First-principles data

With r2SCAN, we obtain for SrCu9Si4 (I4/mcm) a bulk modulus B of 136 GPa.
With r2SCAN, we obtain for CuMnZrS4 (Imma, No. 74) a bulk modulus B of 82 GPa.
Calculations on Zr5Al (Cmmm, No. 65) with r2SCAN yield a bulk modulus B of 98 GPa.
With PBEsol, we obtain for Mo3Cr3C (Fd-3m) a bulk modulus B of 298 GPa.
Calculations on CuHg2InS4 (I-4) with r2SCAN yield a bulk modulus B of 66 GPa.
Calculations on ErCd3 (Cmcm, No. 63) with r2SCAN yield a bulk modulus B of 65 GPa.
Calculations on GaHf3N2 (P63/mmc, No. 194) with PBEsol yield a bulk modulus B of 198 GPa.
Calculations on pyrochlore Lu2Ru2O7 with r2SCAN+U yield a bulk modulus B of 215 GPa.